First-principles data

rhombohedral AgBiAsI in R3m, #160, neutral vacancy on the arsenic sublattice, supercell size: 28 atoms, reference: pure elements by r2SCAN => energy of formation 1.07 eV
tetragonal MnFe$_3$ in P4/mmm, #123, neutral hydrogen interstitial, (001) biaxial strain ε = +1%, 32-atom cell, Mn-rich limit by PBEsol (remark: doubtful) => energy of formation -0.16 eV
orthorhombic SrCaSi in Pnma, #62, neutral vacancy on the silicon sublattice, supercell size: 24 atoms, reference: pure elements by PBEsol => energy of formation 2.52 eV
tetragonal HfSnSiGeO$_8$ in I-4m2, #119, neutral vacancy on the oxygen sublattice (2-fold site), supercell size: 24 atoms, reference: pure elements by PBEsol => energy of formation 5.57 eV
TaNb3C4 in Pm-3m, neutral Nb vacancy, 32-atom cell, from the pure elements by PBE => energy of formation 4.54 eV
trigonal WSSe in P-3m1, #164, neutral vacancy on the tungsten sublattice, supercell size: 24 atoms, reference: pure elements by PBE (remark: doubtful: it includes the strain energy of another functional's geometry) => energy of formation 5.03 eV
trigonal Ga$_3$AlAs$_4$ in P3m1, #156, neutral vacancy on the gallium sublattice (site 2 of 3), supercell size: 32 atoms, reference: pure elements by MACE-MPA-0+D3(BJ) (machine-learned potential) => energy of formation 2.83 eV
4H-ZnS in P6$_3$mc, #186, neutral vacancy on the zinc sublattice (site 2 of 2), Zn-rich environment, 32 atoms per supercell by PET-MAD-S 1.6 (machine-learned potential) => energy of formation 4.89 eV
Li3Sb in Fm-3m, neutral Li vacancy (next to 8 Li), 32-atom cell, Sb-rich by PBEsol+D3(BJ) (remark: doubtful: it includes the strain energy of another functional's geometry) => energy of formation 0.34 eV
orthorhombic TiIrO$_4$ in Cmmm, #65, neutral titanium-on-iridium antisite defect, supercell size: 24 atoms, reference: pure elements by PBEsol => energy of formation -6.74 eV
hexagonal WMoN$_2$ in P6$_3$/mmc, #194, neutral vacancy on the molybdenum sublattice, supercell size: 32 atoms, reference: pure elements by PBEsol => energy of formation -0.17 eV
rhombohedral Ti$_2$CN in R-3m, #166, neutral carbon-on-nitrogen antisite defect, supercell size: 28 atoms, reference: pure elements by MACE-MPA-0 (machine-learned potential) => energy of formation 1.87 eV
monoclinic Ti$_3$CN$_2$ in C2/m, #12, neutral vacancy on the titanium sublattice (site 2 of 4), supercell size: 36 atoms, reference: pure elements by r2SCAN => energy of formation 4.72 eV
monoclinic Mo$_4$S$_2$SeTe$_5$ in Pm, #6, neutral vacancy on the tellurium sublattice (site 5 of 5), supercell size: 24 atoms, reference: pure elements by rVV10 (remark: doubtful: it includes the strain energy of another functional's geometry) => energy of formation 2.16 eV
rhombohedral Ge$_3$Si$_3$N$_8$ in R3, #146, neutral vacancy on the nitrogen sublattice (next to 2 Ge and 1 Si), supercell size: 28 atoms, reference: pure elements by MS2 (remark: doubtful: it includes the strain energy of another functional's geometry) => energy of formation 3.21 eV
chloromagnesite (MgCl$_2$), neutral interstitial magnesium, (0001) biaxial strain ε = +2%, 36-atom cell, Cl-rich limit by PBE+D3(BJ) => energy of formation 8.86 eV
tetragonal Y$_3$Au$_2$ in P4/mbm, #127, neutral vacancy on the gold sublattice, Au-rich environment, 30 atoms per supercell by r2SCAN (remark: doubtful: it includes the strain energy of another functional's geometry) => energy of formation 2.50 eV
rhombohedral GeSi$_9$ in R3m, #160, neutral vacancy on the silicon sublattice (site 8 of 9), Ge-rich environment, 30 atoms per supercell by r²SCAN+rVV10 (remark: doubtful: it includes the strain energy of another functional's geometry) => energy of formation 3.27 eV
orthorhombic Pb$_3$ZrTi$_2$O$_9$ in Cmm2, #35, neutral zirconium-on-titanium antisite defect, supercell size: 30 atoms, reference: pure elements by PBEsol => energy of formation -0.54 eV
triclinic Bi$_3$Sb$_3$Se$_4$Te$_5$ in P1, #1, neutral interstitial selenium, supercell size: 30 atoms, reference: pure elements by PET-OMAD-S+D3(BJ) (machine-learned potential) => energy of formation 1.00 eV
orthorhombic LaTeCl in Pnma, #62, neutral vacancy on the tellurium sublattice, supercell size: 24 atoms, reference: pure elements by PBEsol => energy of formation 3.34 eV
tetragonal Zn$_4$HfSiO$_8$ in I-4, #82, neutral interstitial silicon, supercell size: 28 atoms, reference: pure elements by MACE-MPA-0 (machine-learned potential) => energy of formation 2.33 eV
TiSiC2 in P3m1, neutral Ti interstitial, 36-atom cell, from the pure elements by SevenNet-l3i5 (machine-learned potential) => energy of formation -1.38 eV
LiCuO in C2/m, neutral Cu vacancy (5-fold site), 24-atom cell, from the pure elements by SevenNet-l3i5 (machine-learned potential) => energy of formation -0.10 eV
tetragonal CSi$_3$ in P-4m2, #115, neutral interstitial carbon, Si-rich environment, 32 atoms per supercell by PET-MAD-S 1.6 (machine-learned potential) => energy of formation 0.92 eV
Pb4S2SeTe in P-1, neutral S-on-Se antisite, 32-atom cell, from the pure elements by PBEsol (remark: doubtful) => energy of formation 0.02 eV
tetragonal Hf$_2$Si$_2$PI in P4mm, #99, neutral vacancy on the iodine sublattice, supercell size: 24 atoms, reference: pure elements by r2SCAN (remark: doubtful: it includes the strain energy of another functional's geometry) => energy of formation 2.75 eV
tetragonal Ca$_6$PBiCl$_6$ in P4/mmm, #123, neutral vacancy on the chlorine sublattice (site 2 of 3), supercell size: 28 atoms, reference: pure elements by PBE => energy of formation 4.36 eV
monoclinic CdBiO$_2$Br in P2$_1$/m, #11, neutral vacancy on the cadmium sublattice, supercell size: 30 atoms, reference: pure elements by PET-OMat-S+D3(BJ) (machine-learned potential) => energy of formation 4.58 eV
1T-TiSe$_2$ in P-3m1, #164, neutral interstitial selenium, Ti-rich environment, 27 atoms per supercell by PBE+D3(BJ) => energy of formation 4.30 eV
tetragonal BaSr$_2$Ti$_3$O$_9$ in P4/mmm, #123, neutral interstitial oxygen, supercell size: 30 atoms, reference: pure elements by PBE => energy of formation 4.57 eV
monoclinic InAl$_3$N$_4$ in Cm, #8, neutral vacancy on the aluminum sublattice (site 2 of 3), supercell size: 32 atoms, reference: pure elements by PET-OMat-S (machine-learned potential) => energy of formation 8.37 eV